Computed values

MS2 run on WSSe, free-standing 2D crystal, ε_biax = -1.5% in plane finished: E(ε) − E(0) = 7.623 meV/atom, avg. in-plane σ2D (tension > 0) = -2.729 N/m
PBEsol run on ilmenite-type SnMgO3 (R-3, No. 148), uniaxial strain ε = +0.75% along [0001] finished: E(ε) − E(0) = 0.317 meV/atom, uniaxial normal stress (compression negative) = 1.465 GPa
PBEsol run on Cd4TeSSe2 (P3m1, No. 156), -3% (0001) biaxial strain finished: E(ε) − E(0) = 13.79 meV/atom, half-trace of the in-plane stress tensor (compression negative) = -2.549 GPa
PBEsol run on ordered Ge1.5Si1.5N4 (Pm, No. 6), +0.75% (001) biaxial strain (remark: doubtful) finished: E(ε) − E(0) = 1.517 meV/atom
CHGNet 0.3.0+D3(BJ) (machine-learned potential) run on beta-AlGaO3, +1.6% strain along [100], no Poisson relaxation finished: E(ε) − E(0) = 1.461 meV/atom, uniaxial normal stress (compression negative) = 2.863 GPa
r2SCAN+D3(BJ)-ATM run on Li5NCl2 (R-3m), +1.5% uniaxial strain along [1-100] finished: E(ε) − E(0) = 0.762 meV/atom, uniaxial normal stress (compression negative) = 1.210 GPa
PET-MAD-S 1.6 (machine-learned potential) run on ZrPb2GeO6 (Amm2, No. 38), -1.2% (100) biaxial strain finished: E(ε) − E(0) = 1.798 meV/atom, half-trace of the in-plane stress tensor (compression negative) = -1.747 GPa
PBEsol run on GaIn3Te2Se2 (C2, No. 5), +1.5% (010) biaxial strain finished: E(ε) − E(0) = 2.209 meV/atom, half-trace of the in-plane stress tensor (compression negative) = 0.863 GPa
PET-OMAD-S (machine-learned potential) run on Cu3Rh (Cmmm, No. 65), +1.5% (001) biaxial strain finished: E(ε) − E(0) = 4.481 meV/atom, half-trace of the in-plane stress tensor (compression negative) = 3.932 GPa
GFN1-xTB (tight binding) run on ordered Al0.75In0.25P (P-43m, No. 215), uniaxial strain ε = +1% along [001] finished: E(ε) − E(0) = 0.403 meV/atom, uniaxial normal stress (compression negative) = 0.587 GPa
PBEsol run on ordered Sn0.25Ge0.75Te (C2/m, No. 12), uniaxial strain ε = -1.2% along [100] finished: E(ε) − E(0) = 0.811 meV/atom, uniaxial normal stress (compression negative) = -0.773 GPa
PBE run on Ag3Bi2SbSe6 (P-3m1), +2.4% shear strain between [1-100] and [0001] finished: E(ε) − E(0) = 0.842 meV/atom, σ_shear = 0.460 GPa
PET-OMAD-S (machine-learned potential) run on SnGeSi2O8 (P1, No. 1), -2.4% (001) biaxial strain finished: E(ε) − E(0) = 1.739 meV/atom, half-trace of the in-plane stress tensor (compression negative) = -0.770 GPa
EAM (force field) run on Cu3Co5 (P-6m2, No. 187), +1.2% (0001) biaxial strain finished: E(ε) − E(0) = 3.080 meV/atom, half-trace of the in-plane stress tensor (compression negative) = 3.461 GPa
PET-MAD-S 1.6 (machine-learned potential) run on Ta2O5 (Pmm2, No. 25), uniaxial strain ε = -1.5% along [010] finished: E(ε) − E(0) = 2.135 meV/atom, uniaxial normal stress (compression negative) = -3.809 GPa
MACE-MPA-0 (machine-learned potential) run on Sn2HfS5Se, free-standing 2D crystal, ε_biax = -0.75% in plane finished: E(ε) − E(0) = 1.291 meV/atom, avg. in-plane σ2D (tension > 0) = -0.696 N/m
PBE run on InScYN3 (I4mm, No. 107), -2% (100) biaxial strain finished: E(ε) − E(0) = 12.27 meV/atom, half-trace of the in-plane stress tensor (compression negative) = -7.523 GPa
SevenNet-0 (machine-learned potential) run on Ni2Pt2GeSi3 (Pm, No. 6), +1.6% (001) biaxial strain finished: E(ε) − E(0) = 3.522 meV/atom, half-trace of the in-plane stress tensor (compression negative) = 2.489 GPa
PBEsol run on InOF (Fddd, No. 70), [100]–[010] shear strain: +2.25% finished: E(ε) − E(0) = 1.425 meV/atom, σ_shear = 1.616 GPa
PET-OMAD-S (machine-learned potential) run on La4Sb3 (I-43d), -2.4% uniaxial strain along [111] finished: E(ε) − E(0) = 2.595 meV/atom, uniaxial normal stress (compression negative) = -1.042 GPa
BLYP run on wurtzite HgTe, +2.4% biaxial strain parallel to (11-20), zero out-of-plane strain finished: E(ε) − E(0) = 9.635 meV/atom, half-trace of the in-plane stress tensor (compression negative) = 1.530 GPa
PET-MAD-S 1.6+D3(BJ) (machine-learned potential) run on cubic ZrBaO3, +3% (001) biaxial strain finished: E(ε) − E(0) = 26.84 meV/atom, half-trace of the in-plane stress tensor (compression negative) = 9.096 GPa
PBE+D3(BJ) run on InBN2 (P-4m2), +1.5% uniaxial strain along [110] finished: E(ε) − E(0) = 1.379 meV/atom, uniaxial normal stress (compression negative) = 3.121 GPa
MACE-MPA-0 (machine-learned potential) run on TiAl2SrO6 (Imm2, No. 44), -3% (010) biaxial strain finished: E(ε) − E(0) = 19.69 meV/atom, half-trace of the in-plane stress tensor (compression negative) = -10.34 GPa